First-principles data

With r²SCAN (VASP), we obtain for As_Ge at the (111) CTB in Ge (space group Fd-3m) (charge 0, with its carrier, as in a heavily doped crystal) a Bader charge of As (on the site nearest the fault plane) of -0.4 e, a shortest As-Ge distance (on the site nearest the fault plane) of 2.507 Å, a displacement of As off its site (on the site nearest the fault plane) of 0.00 Å, a Bader charge of As (far from the fault) of -0.4 e, a shortest As-Ge distance (far from the fault) of 2.507 Å and a displacement of As off its site (far from the fault) of 0.00 Å.